First-principles data

We ran PBEsol on (Zn, Hf) co-doped layered hexagonal GaN with 16.7% Zn and 16.7% Hf on the cation sites, layers held flat (clamped to the wurtzite phase's (0001) plane at 0% biaxial strain, one quasi-random Ga32Zn8Hf8N48 cell) (remark: not checked against measurements) and found that its lattice constant a is 3.261 Å and its lattice parameter c is 5.009 Å.
Experiment gives RuSi (CsCl type, Pm-3m) at ambient pressure a = 2.909 Å. We ran PBEsol on RuSi (Pm-3m) (under a constant hydrostatic pressure of 4 GPa) and found that its a is 2.897 Å.